When N replacing O (NO) in hexagonal lanthanum(III) oxide (charge -1, O site (CN = 4), C3v) is calculated with RPBE at r2SCAN's lattice, the average distance between the defect N atom and 4 neighboring La atoms is 2.339 angstrom.